Crystal	Symmetry	Case	Functional	Remark	Result
MgZnSe2	P-4m2	Pd on Zn's site, an ordered alloy	DD-RSH-CAM	-	emission linewidth at 300 K for hole capture by the -1 charge state 0.34 eV
a-SiO2 surface, OH coverage 4.1 nm⁻²	-	reaction O-H* + O-GeCl3* → (O)2GeCl2* + HCl (later ligand exchange; following O-H* + GeCl4 → O-GeCl3* + HCl; the grafted Ge is bonded to one O of the surface), 1.45 nm² supercell	r2SCAN+rVV10	one patch of a glass that a learned potential made	d_Ge-O (new bond, final state) 1.72 angstrom
amorphous In-Ga oxide (In:Ga = 2:1)	-	In atom (bonded to 5 O; 3.48 Å from the defect) at an O vacancy holding one H (charge -1; as H on metal; the missing O was bonded to 2 In and 1 Ga; nearest metals In at 1.6 Å, Ga at 1.8 Å, In at 2.2 Å, In at 3.5 Å and In at 3.5 Å)	r²SCAN	not checked against measurements; a learned potential made the glass; it may ionize in a larger cell; metals trap two of the electrons, and in HSE06 such forms are almost never as stable as charge +1; without the cell's charged background, about 0.2 eV higher per unit of positive charge; with the core hole its sign may differ	In 1s binding energy shift in the initial-state approximation, relative to the In mean in the pristine film 0.44 eV; initial-state ΔBE(In 1s) vs. the same atom without the defect -0.13 eV
polar orthorhombic Hf0.5Zr0.5O2 (space group Pca2_1) with 3.12% of the cations replaced by Al and 1.56% of the anions replaced by H	-	zero external stress, one Zr16Hf15AlO63H SQS supercell, one domain, index 1 for the long axis and 3 for the polar axis, pointing along P relative to fluorite	GGA-PBEsol	not checked against measurements	piezoelectric modulus e33 -1.58 C/m2; piezoelectric modulus e31 -1.58 C/m2; piezoelectric modulus e32 -1.60 C/m2; piezoelectric modulus e15 -0.25 C/m2; piezoelectric modulus e24 0.73 C/m2
aqueous conversion of [RuO2(C3H3O4)(OH)(H2O)] (trigonal bipyramidal, triplet, ligand bound by 1 carboxyl O, protonated at carboxyl O) to [RuO2(C3H4O4)(OH)2] (trigonal bipyramidal, singlet, ligand bound by 1 carboxyl O, protonated at carboxyl O ×2)	-	balanced by liquid water; ligand, in any protonation state: malonate	r2SCAN-D4/SMD//B3LYP-D4 with no outer waters	not checked against measurements	standard-state Gibbs free energy change (25 °C) 19.1 kJ/mol
wurtzite GaN with Sr on 4.17% of the cation sites and Ge on 4.17% of the cation sites	-	stress-free, one quasi-random Ga44Sr2Ge2N48 cell, single domain	HSE	not checked against measurements	piezoelectric modulus e33 0.75 C/m2; piezoelectric modulus e31 -0.38 C/m2; piezoelectric modulus e15 -0.31 C/m2; substrate-clamped piezoelectric coefficient (e31,f) -0.59 C/m2
gaseous In(NHMe)	-	name: (methylamido)indium	binary-encounter-Bethe (BEB) theory on G0W0 levels//ωB97X-D3(BJ)	not checked against measurements	total ionization cross section at an incident electron energy of 10 eV 0.677 Å²; total ionization cross section at an incident electron energy of 12 eV 1.45 Å²; total ionization cross section at an incident electron energy of 15 eV 2.74 Å²; total ionization cross section at an incident electron energy of 20 eV 4.95 Å²; total ionization cross section at an incident electron energy of 30 eV 7.92 Å²; total ionization cross section at an incident electron energy of 50 eV 10.4 Å²
H_i in a-In-Ga-O (In:Ga = 1:5)	-	180-atom supercell, sample 2	HSE06 (relaxed in HSE06) + transition-state theory with r2SCAN prefactors	a learned potential made the glass; the activation energy is too high, to judge by measurements	log10 of the frequency factor D0 for diffusion in cm²/s, charge +1, 100–400 °C -1.6
bare Ti-terminated TiN(111)	-	etch step CH3Cl(g) → CH3 (on 3 Ti) + Cl (on 3 Ti) (CH3Cl breaking its C-Cl bond), 0.93 nm² supercell	r2SCAN+rVV10	not checked against measurements; its electronic state is in doubt; r2SCAN+rVV10's magnetism here may be an artefact	adsorption energy before reaction (negative if bound) -0.71 eV; product energy with respect to the separated reactants -4.78 eV
Si (silicon)	-	Se–H complex (Se(Si)–H(i)), charge 0, spin 1/2, about C3v symmetry, nucleus: Si with 4 Si at 2.35 to 2.36 Å, 3.86 Å from the atom with the most spin, mean of 3 alike	r2SCAN on HSE06 geometries	the cell is far too small for this state	Voronoi spin population of the atom 0.010 electrons
cristobalite-like germanium diselenide	I-42d	Sn dopant on a Se site (Sn(Se))	DD-RSH-CAM	a charge may not be stable	E(+4/+2) - E_VBM 0.13 eV; E_CBM - E(+4/+2) 2.72 eV
rhombohedral YOF	R-3m	N on O's site	DD-RSH-CAM	this method missed its lab check on levels	E_ZPL (electron capture, initial charge 0) 4.63 eV; relaxation energy for electron capture in charge state 0 1.38 eV; mean energy of the phonons coupled to electron capture by a center of charge 0 50 meV; Huang–Rhys factor S (lower bound, electron capture, q = 0) 27.7; classical barrier for nonradiative electron capture in the 0 charge state 1.91 eV; emission maximum assuming radiative electron capture by a center of charge 0 3.25 eV
polar orthorhombic (Pca21) Hf0.25Zr0.75O2 with Gd on 6.25% of the cation sites and compensating vacancies on 1.56% of the O sites	-	fully relaxed Zr23Hf7Gd2O63 supercell, one special quasi-random structure	HSE	-	mean static dielectric constant at fixed strain 24.2; clamped static relative permittivity along a (long axis) 20.6; constant-strain static dielectric constant, b-axis component 25.4; static dielectric constant along the polar c axis at fixed strain 26.5
β-gallium oxide	C2/m	Be–Mg complex (Be(Ga)–Mg(Ga)), lowest formation energy configuration for each q	DD-r2SCAN	the pair may not be bound; not checked against measurements	minimum principal component of the elastic dipole tensor, charge state -2, Fermi level at the valence band maximum (positive for expansion) -5.8 eV; elastic dipole tensor, middle principal component, q = -2, EF at VBM, positive if the defect expands the lattice -4.1 eV; P1 in the -2 charge state for EF = Ev (elastic dipole principal values ordered P1 ≥ P2 ≥ P3, positive for dilatation of the crystal) -2.3 eV
a free-standing (001) film of 6 cation layers cut from tetragonal (P42/nmc) HfO2	-	indexed on a 3.6 × 3.6 × 5.2 Å cell, with 1 HF taken up on each face per 25 Å² cell	r2SCAN+rVV10	not checked against measurements; the film left that phase as it relaxed, and what it became depends on the search; the bare film is only metastable	mean HF uptake energy per molecule, relative to the adsorbate-free film (negative if downhill) -2.882 eV
Co substituting for Si at the Σ9 (221)[1-10] symmetric tilt grain boundary in fluorite CoSi2	-	0.79 solute atoms per nm²	RPBE	not checked against measurements; a lower, rearranged form isn't counted	segregation energy relative to the equivalent site in bulk CoSi2 (negative if bound), most stable site -0.95 eV
amorphous La2Si2O7	-	reaction Si-O + NH3 → Si-NH2 + H-O of one molecule with one Si-O bond, at one 1.64 Å bond picked for a low product, with the attacked Si bonded to 4 O, and the leaving O to 1 Si and 2 La at angles of 86° and 165° to the bond	r2SCAN+rVV10	this method missed its lab check on reaction energies; a learned potential made the glass; other bonds change too; the search is unsure in glasses with a metal	G(products) − G(reactants) at 25 °C with each gas at 1 bar 0.28 eV; G(products) − G(reactants) at 400 °C with each gas at 1 bar 0.92 eV; G(products) − G(reactants) at 900 °C with each gas at 1 bar 1.74 eV
ordered Hf0.5Zr0.5O2	Pc	N interstitial (N(i)), spin state with total moment 0 μB for defect charge +1 and 1 μB for defect charge 0	DD-r2SCAN	a lower electronic state was found; such values missed their lab check	E(q = +1, Req of q = 0) − E(q = +1, Req of q = +1) 1.76 eV
AlN (aluminum nitride)	-	Ga–vacancy complex (Ga(Al)–V(N)), net magnetization 1 μB (q = 0), 0 μB (q = -1), metastable geometry for q = 0	r²SCAN	-	mass-weighted structural difference ΔQ = (Σ mi ΔR_i²)^½ between charge states 0 and -1 1.53 amu^½ Å; maximum atomic displacement between charge states 0 and -1 0.12 angstrom
N on Si's site near the interface of SiO2 on Si0.75Ge0.25(001) strained to Si	-	d_int = 8.1 Å (in Si0.75Ge0.25, from interface #1)	HISS	one site in one model; shallow levels aren't counted	stable defect charge at EF − EV = 0, with EV that of Si0.75Ge0.25 1 e; equilibrium charge state with EF at the conduction band edge of Si0.75Ge0.25 -1 e
near-interface N vacancy complexed with 2 F atoms for Si3N4 on the polar faces of GaN	-	d = 1.4 Å into GaN, interface 1: Ga-polar GaN(0001)/Si3N4	HSE	one site in one model; the defect moves or rebonds away from this site; not checked against measurements	binding energy (positive if bound) relative to 2 separate atoms of interstitial F 4.9 Å into the GaN (Fermi level at the VBM of GaN) 5.95 eV; binding energy (positive if bound) relative to 2 separate atoms of interstitial F 4.9 Å into the GaN (Fermi level at mid-gap of GaN) 8.06 eV
substitutional boron on an tantalum site in a-Ta50C25N25	-	arithmetic mean over sites	r²SCAN	not checked against measurements; a learned potential made the glass; some hops differ from the host atom's; only 1 site gave a value; sites were chosen for an easy hop of the host's atom	defect-pair binding energy with a neighbouring V_Ta (positive: attractive, negative: repulsive) -0.59 eV; ΔEa vs Ta self-diffusion, vacancy hop (barrier difference − binding) 0.55 eV
amorphous In-Zn mixed oxide with a molar In-to-Zn ratio of 1:2	-	Zn atom (bonded to 4 O at 1.95 to 2.02 Å) (the lower in coupling of 2 such), undefected host, quenched structure no. 7	LAK on r2SCAN geometries	such values missed their lab check; a learned potential made the glass	zinc-67 quadrupolar coupling C_Q -12.1 MHz
α-PbO2-type TiO2 with 1 B for Ti and 1 F for O in 16 formula units	-	lowest arrangement found, stress-free	r2SCAN+rVV10	this method missed its lab check; the rutile cell can't hold a distortion that may lower it; these methods wrongly put other TiO2 phases below rutile; the α-PbO2-type cell's phonons weren't tested	energy relative to rutile -2.5 meV per formula unit